DFT results

According to revTPSS, the (100) surface of PbBr2 (space group P42/mnm) (17.6 Å film) has an ionization potential of 6.62 eV.